DFT results

Ta2Si (ditantalum silicide) (I4/mcm, tetragonal); DFT-PBE; E_form -0.55 eV/atom [observed: formation enthalpy -126.4 kJ/mol (tetragonal)]
HfZr3N4 (Cmmm); MACE-MPA-0 (machine-learned potential); E_form -1.77 eV/atom
ZrGeO4 (zirconium germanate) (Cmmm, orthorhombic); DFT-PBE; E_form -2.44 eV/atom
Na2S (sodium sulfide) (P63/mmc, hexagonal); DFT (r2SCAN); E_form -1.19 eV/atom [observed: Na2S (cubic, Fm-3m): formation enthalpy -372 kJ/mol, or -1.29 eV/atom (298 K)]
InGaAlSb3 (P63mc, hexagonal); LAK (remark: doubtful: it includes the strain energy of another functional's geometry); E_form -0.24 eV/atom
Ta2Ga3 (P4/m, tetragonal); DFT (r2SCAN); E_form -0.18 eV/atom
HfNbIr2O8 (C2/m, monoclinic); SevenNet-0 (machine-learned potential); E_form -1.89 eV/atom
WMoRh3Al7 (P312, trigonal); DFT (r2SCAN); E_form -0.39 eV/atom
TiCoSi (Pnma, orthorhombic); MACE-MPA-0 (machine-learned potential); E_form -0.85 eV/atom
ScGa2AlO6 (R3, rhombohedral); SevenNet-0 (machine-learned potential); E_form -2.55 eV/atom
TiSn2PtS8 (P2/m, monoclinic); optB88-vdW (remark: doubtful: it includes the strain energy of another functional's geometry); E_form -0.76 eV/atom
Mn3GeO4 (Cm); DFT-PBE (remark: doubtful: it includes the strain energy of another functional's geometry); E_form -1.26 eV/atom
covellite CuS (P63/mmc); DFT (r2SCAN) (remark: doubtful: it includes the strain energy of another functional's geometry); E_form -0.30 eV/atom [observed: formation enthalpy -52.8 kJ/mol, or -0.274 eV/atom (298.15 K)]
La2TiVO6 (P4/mmm, tetragonal); DFT-PBE; E_form -3.03 eV/atom
Ag3IBr2 (P-3m1); DFT (r2SCAN); E_form -0.49 eV/atom
CdZnPbO4 (Pmma, orthorhombic); DFT-PBEsol (remark: doubtful: it includes the strain energy of another functional's geometry); E_form -1.17 eV/atom
PbTi2ZrS6 (P4/mmm, tetragonal); DFT (LDA) (remark: doubtful: it includes the strain energy of another functional's geometry); E_form -0.96 eV/atom
YAgOSe (I41md, tetragonal); MACE-MPA-0+D3(BJ) (machine-learned potential); E_form -1.56 eV/atom
InGaO3 (P63/mmc); rSCAN; E_form -1.96 eV/atom
PbGeP2 (P3m1, trigonal); PET-OMat-S+D3(BJ) (machine-learned potential); E_form 0.15 eV/atom
KBiAlTaO6 (P4mm, tetragonal); DFT-PBE; E_form -2.35 eV/atom
TiTaRu2Si4 (P2/m, monoclinic); DFT (r2SCAN) (remark: doubtful: it includes the strain energy of another functional's geometry); E_form -0.50 eV/atom
RuPtCu2Al8 (C222); MACE-MPA-0 (machine-learned potential); E_form -0.43 eV/atom
YScSi2O7 (C2/m), C2 order with 67% unlike pairs; SevenNet-0 (machine-learned potential); E_form -3.23 eV/atom
Co4SiGe3 (Pm, monoclinic); DFT (LDA); E_form -0.35 eV/atom
Ta3CB2 (Amm2, orthorhombic); optB88-vdW; E_form -0.36 eV/atom
Ti2W2IrCu3 (I4mm); vdW-DF; E_form -0.03 eV/atom
YAlO3 (yttrium orthoaluminate) (Cm, monoclinic); RPBE (remark: doubtful: it includes the strain energy of another functional's geometry); E_form -2.85 eV/atom [observed: YAlO3 (perovskite, Pnma): formation enthalpy -1813.4 kJ/mol (298 K)]
CaPdCoAs2 (I-4m2, tetragonal); MACE-MPA-0 (machine-learned potential); E_form -0.60 eV/atom
WO3 (tungsten trioxide) (P1, triclinic); DFT-PBE; E_form -2.12 eV/atom [observed: WO3 (P21/c): formation enthalpy -201.45 kcal/mol (298 K, yellow form)]
Sr2TiSnO6 (Fm-3m, cubic); revTPSS (remark: doubtful: it includes the strain energy of another functional's geometry); E_form -2.76 eV/atom
Ti2NbCu3 (P3m1, trigonal); DFT (LDA); E_form 0.14 eV/atom